{"formula": "IrCl(CO)3* → Ir(CO)3* + Cl* on Al/Ir-terminated IrAl(110) with 5.9 Cl/nm² preadsorbed", "case": "in-plane cell area 1.02 nm²", "xc": "rev-vdW-DF2", "remark": "this method missed its lab check on clean surfaces' barriers; the layer rearranges into a higher form than its reference, and a lower one may exist; the barrier may be far too high, as the top wasn't joined to the reactant; no saddle, as the path falls straight to the products", "highest energy on the proposed pathway, relative to the vapor-phase reactant [eV]": -1.58}